Calculated properties

[r²SCAN] chalcopyrite cadmium silicon arsenide: mean atomic volume = 23.9 Å³/atom
[HSE] In2CdF4 (indium cadmium fluoride) (I4/mmm, tetragonal): calculated band gap = 3.28 eV
[GGA-PBEsol] Sc3InGa2N6 (scandium indium gallium nitride) (Cm, monoclinic): hole effective mass m_h* harmonically averaged over directions = 0.659 mₑ
[GFN1-xTB (tight binding)] SC16 gallium arsenide: lowest zone-centre optic mode frequency (negative when imaginary) = 52.46 1/cm
[r²SCAN] Co2ZrSnH6 (cobalt zirconium tin hydride) (Amm2, orthorhombic), in the ferromagnetic phase: net magnetization = 0.28 Bohr magnetons per atom
[RPBE] antiperovskite Mn3AlC, lattice fixed to that of Mn3ZnC: electronic density of states near the Fermi level (within about 0.2 eV) = 0.947 states/eV per atom, DOS spin polarization near E_F = -35.09 %, maximum spin magnetic moment on a single atom = 1.562 μB; vs experiment: unstrained Mn3AlC (perovskite type, Pm-3m): ordered moment 1.25 μB (for Mn)
[HSE06@PBE] ordered Cd0.75Zn0.25Te (P-43m, cubic): calculated band gap = 1.58 eV
[GGA-PBE] ordered In0.75Ga0.25Se (I422, tetragonal), ε_biax = +1.2% in the (110) plane: calculated lowest direct bandgap = 0.358 eV
[GGA-PBE] Bi-IV (Cmce), +1% biaxial strain in the (001) plane, other dimensions held: nearest-neighbor distance averaged over all atoms = 3.325 Å, minimum first-shell distance around Bi = 3.315 Å, largest Bi–ligand distance in the first coordination shell = 3.844 Å
[PBE+D3] Sb2SSeI2, sheet, -1.5% biaxial strain in its plane: calculated band gap = 1.72 eV
[GGA-PBE] Ca2V2O5 (calcium vanadium oxide) (Pbam, orthorhombic), under uniaxial strain of -1.2% in the [100] direction (remark: not the ground state): largest O–ligand distance in the first coordination shell = 1.955 Å, mean transverse normal strain = 0.396 %
[r²SCAN] La6AlSb (lanthanum aluminum antimonide) (P4/mmm, tetragonal): calculated band gap = 0.00 eV